First-principles data

Within transition-state theory on rev-vdW-DF2//r2SCAN+rVV10, the reaction [CO2]H* + RuO4 → [CO2]ORuO2(OH)* at a full inhibitor layer of HCOOH (bound by HCOOH + NH2* → CHO2* + NH3; 4.3 per nm²), less one molecule per cell, on amorphous Si3N4 with 4.3 NH2 and 4.3 NH per 100 Å² of surface (in-plane cell area 1.16 nm², pressure of the gas 10 Pa) (remark: not checked against measurements; its edge-sharing tetrahedra may be unusually reactive; one patch of a glass that a learned potential made; the slab has a lower form; with estimated vibrations) is found to have a Arrhenius activation energy of the reaction from the adsorbed state (250 °C) of 0.57 eV, a log10 of the rate constant of the reaction from the adsorbed state in s⁻¹ (250 °C) of 6.4, a log10 of the reverse rate constant in s⁻¹ (250 °C) of -2.8 and a log10 of the reaction probability per collision (250 °C) of -5.1.
Within transition-state theory on rev-vdW-DF2//r2SCAN+rVV10, the reaction Mo(C6H6)2 → C12H11Mo* + H* (by C-H scission) at a full inhibitor layer of butanethiol (bound by BuSH → C4H9S* + ½ H2; 5.9 per nm²), less one molecule per cell, on bare Mo(110) (1.54 nm² cell, gas at 10 Pa) (remark: not checked against measurements; a spectator ligand has slipped on or left its metal; with estimated vibrations) is found to have a Arrhenius activation energy of the reaction from the adsorbed state (250 °C) of 3.03 eV, a log10 of the rate constant of the reaction from the adsorbed state in s⁻¹ (250 °C) of -17.4 and a log10 of the reverse rate constant in s⁻¹ (250 °C) of 3.4.
The reaction O-H* + AsH3 → O-AsH2* + H2 on amorphous Al2O3 with 7.2 OH/nm² (in-plane cell area 1.11 nm², pressure of the gas 10 Pa) was studied in transition-state theory on HSE06-D3(BJ)//r2SCAN+rVV10 (remark: r2SCAN+rVV10 missed its lab check on sticking probabilities; a lower path may exist; one patch of a glass that a learned potential made; the slab has a lower form), where its Arrhenius activation energy of the reaction from the adsorbed state (250 °C) equals 1.92 eV, its log10 of the rate constant of the reaction from the adsorbed state in s⁻¹ (250 °C) equals -7.4 and its log10 of the reaction probability per collision (250 °C) equals -18.9.
The reaction O-H* + MoO2Cl2 → O-MoO2Cl* + HCl at a full inhibitor layer of bis(dimethylamino)dimethylsilane (bound by SiMe2(NMe2)2 + H* → SiC4H12N* + C2H7N; 2.1 per nm²) on amorphous SiO2 with 4.1 OH per nm² (1.45 nm² cell, gas at 10 Pa) was studied in transition-state theory on rev-vdW-DF2//r2SCAN+rVV10 (remark: not checked against measurements; one patch of a glass that a learned potential made; the slab has a lower form; with estimated vibrations), where its Arrhenius activation energy of the reaction from the adsorbed state (400 °C) equals 0.94 eV, its log10 of the rate constant of the reaction from the adsorbed state in s⁻¹ (400 °C) equals 6.2, its log10 of the reverse rate constant in s⁻¹ (400 °C) equals 11.1 and its log10 of the reaction probability per collision (400 °C) equals -6.1.
The reaction C6H6N* + H2 → aniline + H* at a full inhibitor layer of aniline (bound by aniline + OH* → C6H6N* + H2O; 4.2 per nm²) on amorphous HfO2 with 6.7 OH per nm² (1.19 nm² cell, gas at 10 Pa) was studied in transition-state theory on optB88-vdW//r2SCAN+rVV10 (remark: r2SCAN+rVV10 missed its lab check on layers' densities and losses; a lower path may exist; one patch of a glass that a learned potential made), where its Arrhenius activation energy of the reaction from the adsorbed state (250 °C) equals 1.04 eV, its log10 of the rate constant of the reaction from the adsorbed state in s⁻¹ (250 °C) equals 1.7, its log10 of the reverse rate constant in s⁻¹ (250 °C) equals 12.7 and its log10 of the reaction probability per collision (250 °C) equals -13.9.
Within transition-state theory on rev-vdW-DF2//r2SCAN+rVV10, the reaction Mo(PhEt)2 → C16H19Mo* + H* (by C-H scission; Mo(PhEt)2 = bis(ethylbenzene)molybdenum) at a full inhibitor layer of butanethiol (bound by BuSH → C4H9* + S* + ½ H2; 2.7 per nm²) on bare W(110) surface (in-plane cell area 1.48 nm², pressure of the gas 10 Pa) (remark: not checked against measurements; an unconfirmed saddle; the inhibitors move aside, over an unknown barrier; with estimated vibrations) is found to have a Arrhenius activation energy of the reaction from the adsorbed state (250 °C) of 1.09 eV, a log10 of the rate constant of the reaction from the adsorbed state in s⁻¹ (250 °C) of 1.2 and a log10 of the reverse rate constant in s⁻¹ (250 °C) of 5.1.
Within transition-state theory on rev-vdW-DF2//r2SCAN+rVV10, the reaction Hf(NMe2)4 → C8H23HfN4* + H* (by C-H scission; Hf(NMe2)4 = tetrakis(dimethylamido)hafnium) at a full inhibitor layer of 1,2,4-triazole (bound by triazole → C2H2N3* + ½ H2; 5.4 per nm²), less one molecule per cell, on bare Cu(111) surface (in-plane cell area 1.48 nm², pressure of the gas 10 Pa) (remark: not checked against measurements; the inhibitors move aside, over an unknown barrier; with estimated vibrations) is found to have a Arrhenius activation energy of the reaction from the adsorbed state (250 °C) of 0.52 eV, a log10 of the rate constant of the reaction from the adsorbed state in s⁻¹ (250 °C) of 8.0, a log10 of the reverse rate constant in s⁻¹ (250 °C) of 3.8 and a log10 of the reaction probability per collision (250 °C) of -3.4.
Within transition-state theory on rev-vdW-DF2//r2SCAN+rVV10, the reaction Hf(MeCp)2Me(OMe) → C14H19HfO* + H* (by C-H scission; Hf(MeCp)2Me(OMe) = methoxo(methyl)bis(methylcyclopentadienyl)hafnium) at a full inhibitor layer of pyridine (bound by pyridine → pyridine*; 2.5 per nm²), less one molecule per cell, on bare Ru(0001) surface (in-plane cell area 1.57 nm², pressure of the gas 10 Pa) (remark: not checked against measurements; an unconfirmed saddle; with estimated vibrations) is found to have a Arrhenius activation energy of the reaction from the adsorbed state (250 °C) of 0.27 eV, a log10 of the rate constant of the reaction from the adsorbed state in s⁻¹ (250 °C) of 10.5, a log10 of the reverse rate constant in s⁻¹ (250 °C) of 5.2 and a log10 of the reaction probability per collision (250 °C) of 0.0.